Calculated properties

HSE06 on r²SCAN geometries run on a-Ga-Zn-O (cation ratio Ga:Zn = 1:5), Zn atom (bonded to 4 O at 1.91 to 2.05 Å) (the lower in coupling of 2 such), pristine structure from quench run 2 (remark: such values missed their lab check; a learned potential made the glass) finished: ⁶⁷Zn NQCC (C_Q) = -19.3 MHz